DFT results

orthorhombic In2Ga2Sb3P in Fmm2 / PBEsol / formation energy: -0.11 eV atom⁻¹
tetragonal GeSiO4 in P-42_1m, aluminum dopant on a germanium site, 1 in 4 / vdW-DF-cx (remark: doubtful: it includes the strain energy of another functional's geometry) / energy of substitution: -2.34 eV
rhombohedral ZnHfO3 in R3c / WC / average volume per atom: 11.5 Å3/atom
tetragonal Li2BaTa2O7 in I4/mmm, neutral tantalum-site vacancy, 24-atom cell / PBEsol / net spin magnetisation per cell: 4.999 Bohr magnetons / largest local spin magnetic moment μ_spin: 0.923 Bohr magnetons
orthorhombic In5As3Sb2(100) surface in Imm2, 9.0 Å film / LDA / ionisation energy: 4.90 eV
Co3NiAl4 in Im-3m / PBEsol / bulk modulus: 186 GPa
orthorhombic GeSi2C2Sn in Imm2 / PBEsol (remark: without LO-TO splitting) / top zone-centre optical mode: 845 cm-1
Ti2AlC MAX phase(11-20) surface, 6.1 Å film / optB88-vdW / density of states within about 0.2 eV of the Fermi energy: 0.716 states/eV per atom
Sc2InN3 in P-3m1 / PBEsol / lattice parameter a: 3.222 Å / c-axis length: 7.779 Å
monoclinic Pt2GeSi in P2_1/m, zinc dopant on a platinum site (site 2 of 2), 25% Zn / PBEsol / density of states within about 0.4 eV of the Fermi energy: 0.282 states/eV per atom
monoclinic B2NP in Cm, neutral phosphorus-site vacancy (site 2 of 3), 36-atom cell / r2SCANh / calculated largest spacing between adjacent energy levels near the Fermi level: 1.171 eV / calculated energy separation between the highest filled and lowest empty states: 1.171 eV / net spin magnetisation per cell: 1 Bohr magnetons / largest local spin magnetic moment μ_spin: 0.332 Bohr magnetons
orthorhombic Ni2CuAl(110) surface in Pmm2, 6.2 Å film / PBEsol / average nearest-neighbor distance: 2.438 Å / film thickness measured between the outermost atomic centers: 4.529 Å / minimum interatomic distance: 2.403 Å